First-principles data

Compound; Space group; Functional; Remark; Mixing energy relative to LaTe and PbTe in the Fm-3m structure [meV/atom]
cubic La3PbTe4; Pm-3m; rev-vdW-DF2; doubtful; 34.28